DFT results

## HfSiC2 (P3m1), (11-20) surface, 6.6 Å film
PBEsol results
mean distance to the nearest neighbour: 1.928 Å
distance between the film's outermost nuclei: 5.335 Å
shortest distance between two atoms: 1.785 Å

## beta-NaFeO2-type lithium indium diselenide, (010) slab, 8.6 Å film
PBE results
mean distance to the nearest neighbour: 2.538 Å
distance between the film's outermost nuclei: 6.971 Å
shortest distance between two atoms: 2.469 Å

## HZO (P2$_{1}$/m), (010) slab, 7.2 Å film
PBE results
mean distance to the nearest neighbour: 2.018 Å
distance between the film's outermost nuclei: 5.681 Å
shortest distance between two atoms: 2.000 Å

## PrFe$_{2}$GaSb (I4mm), (100) slab, 8.2 Å film
LDA results
remark: doubtful
mean distance to the nearest neighbour: 2.416 Å
distance between the film's outermost nuclei: 7.686 Å
shortest distance between two atoms: 2.297 Å

## Al$_{2}$Cu (P$\bar{3}$m1), (0001) slab, 18.7 Å film
PBE results
mean distance to the nearest neighbour: 2.606 Å
distance between the film's outermost nuclei: 16.72 Å
shortest distance between two atoms: 2.584 Å

## TaZrCu (I4mm), (100) slab, 5.8 Å film
PBEsol results
mean distance to the nearest neighbour: 2.639 Å
distance between the film's outermost nuclei: 4.544 Å
shortest distance between two atoms: 2.441 Å

## chromium(III) oxychloride (Pmmn), free-standing 2D crystal, 2 layers
r2SCAN+rVV10 results
mean distance to the nearest neighbour: 2.088 Å
height between the outermost atoms: 12.78 Å
mean spacing of the layers: 7.713 Å

## rock-salt InN (Fm-3m), (001) surface, 9.4 Å film
PBE results
mean distance to the nearest neighbour: 2.331 Å
distance between the film's outermost nuclei: 7.026 Å
shortest distance between two atoms: 2.330 Å